Computed values

Calculations on Ni ad-cluster of 5 atoms on Ag(111) (most stable configuration found, no reaction with the surface) with RPBE (remark: the same calculation in r2SCAN+rVV10 missed its lab check) yield a binding energy per atom relative to isolated adatoms (positive = bound) of 0.84 eV, an energy required to detach a single atom from the cluster onto the bare surface as an isolated adatom of 1.21 eV, an E/atom above the bulk metal of 1.24 eV, an average energy per atom needed to remove all atoms of the cluster from the surface to vacuum as free atoms of 2.89 eV and a fragmentation energy into adsorbed clusters of 3 and 2 atoms of 1.62 eV.
Calculations on clean, flat Al-terminated B20-PtAl(110) surface (terminated with the top layer 0.65 Å above the next (Al/Pt) layer, (1×1) surface cell) with r2SCAN (remark: not checked against measurements; leaves out conduction by topological surface states) yield a fraction of electrons reflected into a different band of 0.37.
Calculations on an O atom (bonded to 3 Ga; to 3 Ga and 1 Zn without the defect; 1.96 Å from the defect) at an O vacancy (charge +2; the missing O was bonded to 1 In, 1 Ga and 1 Zn; nearest metals Zn at 2.0 Å, Ga at 2.3 Å, In at 2.5 Å, Ga at 3.1 Å and Ga at 3.3 Å) in a-InGaZnO4 with r2SCAN (remark: not checked against measurements; a learned potential made the glass; without the cell's charged background, about 0.2 eV higher per unit of positive charge; with the core hole its sign may differ) yield an initial-state oxygen 1s core-electron binding energy minus its mean value in the film without defects of 1.48 eV and an initial-state chemical shift of the O 1s XPS binding energy from the same atom's defect-free value of 0.87 eV.
With optB88-vdW//rev-vdW-DF2, we obtain for the reaction Rh(hfac)(CO)2(g) + Zn(C2H5)2(g) → Rh(s) + Zn(C2H5)(hfac)(g) + 1/2 C2H4(g) + 1/2 C2H6(g) + 2 CO(g) (hfac: hexafluoroacetylacetonate) (remark: this method missed its lab check, putting depositions too far uphill) a ΔE_elec of reaction of 0.44 eV, a free energy change of the reaction at 200 °C, 1 bar of each gas of -1.04 eV, a free energy change of the reaction at 300 °C, 1 bar of each gas of -1.32 eV and a free energy change of the reaction at 400 °C, 1 bar of each gas of -1.60 eV.
With HSE06-D3(BJ)//r²SCAN+rVV10, we obtain for the reaction La(acac)2* + Hacac(g) → La(acac)3* + H* (on O) at a top La atom (originally bonded to 6 O) on bare (0001) surface of hexagonal La2O3 (1.20 nm² supercell) (remark: not checked against measurements; a state may be metastable; crowded by its periodic images) a ligand-uptake reaction energy of -2.33 eV.
Calculations on oxygen vacancy near the HfSiO4/Si(001) interface (0.4 Å into the amorphous HfSiO4 from interface 1, the upper (001) face of Si against HfSiO4, total charge +1, reaction: H in the O vacancy → the vacancy + H on a nearby anion) with r2SCAN (remark: one path at one site in one model; the products have a lower arrangement; only H's modes are counted; not checked against measurements) yield a change in forward barrier height due to zero-point energy, for hydrogen of -0.059 eV, a zero-point energy of the transition state minus that of the reactant state, with deuterium of -0.042 eV, a zero-point vibrational energy correction to the reverse activation barrier, ordinary hydrogen (¹H) of -0.139 eV, a zero-point energy correction to the reverse barrier for deuterium of -0.098 eV, a ZPE correction to ΔE_rxn with ordinary hydrogen (protium) of 0.080 eV and a zero-point vibrational energy (ZPVE) correction to the energy of reaction, deuterium case of 0.056 eV.
Calculations on gas-phase bond cleavage in SiHCl3⁻ yielding SiHCl2 + Cl⁻ with ωB97M-V//ωB97X-D3(BJ) (remark: not checked against measurements) yield a 0 K dissociation energy of 1.62 eV.
Calculations on the reaction Ge2H6(g) + H* → GeH3* + GeH4(g) (exchange with a surface group; the molecule's Ge atom gives one of its own H atoms to the leaving group, and takes the surface's) at a surface Si atom on H/Si(110) (1.25 nm² supercell) with transition-state theory on HSE06-D3(BJ)//r²SCAN+rVV10 (remark: not checked against measurements; a lower path may exist) yield a base-10 logarithm of the per-site rate (s⁻¹, per free site) of barrier crossing from the gas at 1 Torr and 400 °C of -6.0, a base-10 logarithm of the per-site rate (s⁻¹, per free site) of barrier crossing from the gas at 1 Torr and 600 °C of -3.8, a base-10 logarithm of the per-site rate (s⁻¹, per free site) of barrier crossing from the gas at 1 Torr and 800 °C of -2.4, a base-10 logarithm of the per-site rate (s⁻¹, per free site) of barrier crossing from the gas at 1 Torr and 1000 °C of -1.3, a common logarithm of the rate constant in s⁻¹ for the adsorbed reactant to cross the barrier at 400 °C of 1.9 and a common logarithm of the rate constant in s⁻¹ for the adsorbed reactant to cross the barrier at 600 °C of 4.5.